DFT results

Crystal, Space group, System, Functional, Remark, Dissolution energy of Ru from bulk Ru (Au-rich) [eV], Dissolution energy of Ru from bulk Ru (Al-rich) [eV]
cubic Al₂Au, Fm3̄m, "Ru_Al defect, element-rich limits at μi = μi(pure element) or where a vacancy formation energy reaches zero, other compounds neglected", PBEsol on r2SCAN geometries, not checked against measurements, 1.57, 2.25